Formula & Space group & Case & Method & Result \\
\hline
orthorhombic platinum monogermanide & - & (001) face, terminated by Ge over Pt & r²SCAN & half the trace of the surface stress tensor (tensile positive) 3.2 N/m \\
monoclinic Ag2Ga2TeS3 & C2, monoclinic & (001) face, terminated by Ag over Te, from the bulk band edges & HSE & CBM depth below vacuum 3.94 eV \\